Calculated properties

Formula	Space group	Functional	Result
monoclinic LuPS4	P2_1/c	r2SCAN+rVV10	mean Bader charge (Lu) 2.00 e; mean Bader charge (P) 1.60 e; mean Bader charge (S) -0.90 e
rhombohedral Ca2Ni5Zn12	R-3m	r²SCAN	mean Bader charge (Ca) 1.37 e; mean Bader charge (Ni) -0.34 e; mean Bader charge (Zn) -0.09 e